Calculated properties

Within harmonic transition-state theory on rev-vdW-DF2, the reaction Al(N(CH3)2)(CH3)2* → Al(N(CH3)2)(CH3)* + CH3* on Mo(321) (remark: this method missed its lab check on barriers) is found to have a base-10 logarithm of the forward reaction rate constant in s⁻¹ at 200 °C of 12.7, a base-10 logarithm of the forward reaction rate constant in s⁻¹ at 300 °C of 12.8, a base-10 logarithm of the forward reaction rate constant in s⁻¹ at 400 °C of 12.9, a common logarithm of the rate constant of the back reaction in s⁻¹ per site, at 300 °C and unit coverages of 6.0 and a log10 of the reactive sticking probability at 300 °C of 0.0. the step from cyclo[C(C(C)(CH₃))CCC(CH)CHCH]* and O* (initial state) to cyclo[C(C(C)(CH₃))CCC(C)CHCH]* and OH* (final state) on the Ru(0001) facet was studied in harmonic transition-state theory on rev-vdW-DF2 (remark: this method missed its lab check on barriers), where its log10 of the forward rate coefficient in s⁻¹ per surface site at 200 °C, for unit coverages of the reactants equals -3.7, its log10 of the forward rate coefficient in s⁻¹ per surface site at 300 °C, for unit coverages of the reactants equals -0.6, its log10 of the forward rate coefficient in s⁻¹ per surface site at 400 °C, for unit coverages of the reactants equals 1.5 and its common logarithm of the rate constant of the back reaction in s⁻¹ per site, at 300 °C and unit coverages equals 4.6.